First-principles data

- 2×1-reconstructed (100) face of silicon with one hydrogen atom chemisorbed on every dimer atom, band of the C-C stretch of CH3 bonded to C (mixed with the rock of CH3 bonded to C; the 3rd highest in wavenumber of 3 such; 4 modes per cell) at the reacting site after the step Si-H* + Hf(NEt2)4 → Si-Hf(NEt2)3* + HNEt2, 1.2 nm² cell: rev-vdW-DF2 (remark: the product may have lower forms) mean harmonic wavenumber weighted by IR intensity 887 1/cm